{"formula": "magnesium diffusion along the Σ=5 (001) twist boundary of face-centred cubic Cu", "xc": "DFT-PBEsol", "remark": "the same calculation in r2SCAN missed its lab check", "energy of the substitutional Mg above the most stable state of Mg there [eV]": 0.00, "energy of the pair of substitutional Mg and a vacancy on Cu sites above the most stable state of Mg there [eV]": 0.23, "energy of the Mg interstitial or interstitialcy above the most stable state of Mg there [eV]": 0.58}